crystal; space group; case; functional; result
tetragonal SrIrGe3; I4mm; neutral germanium-site vacancy (5-fold site), periodic cell with 25 atoms; r²SCAN; "average outward displacement of the defect's nearest neighbors 0.167 angstrom; displacement d_max of the most displaced host atom 0.167 angstrom"
monoclinic Cs2Cd2OSe2; C2/m; phosphorus at the selenium position, 1-in-8 replacement; GGA-PBEsol; "net spin magnetization integrated over the cell 1 μB; maximum local spin moment 0.356 μB"